First-principles data

awaruite (Ni₃Fe), (111) slab, 8.1 Å thick film by DFT (LDA) -> density of states within about 0.2 eV of the Fermi level 0.897 states/eV per atom, spin polarisation near the Fermi level -64.58 %, largest spin moment on one atom 2.802 μB
RuCoNi2Ge4 [Pm], neutral Co vacancy (site 2 of 2), 32-atom cell by DFT (PBEsol) -> mean outward shift of the defect site's first shell of neighbours -0.059 Å, largest shift of a host atom 0.104 Å
GeSi2C2Sn [Cm], (010) surface, 6.9 Å film by DFT (PBE) -> ionization potential 4.70 eV
Ba3 Nb2 O15 Sr2 Ta2 [No. 156] by HSE06@PBE -> calculated band gap 4.96 eV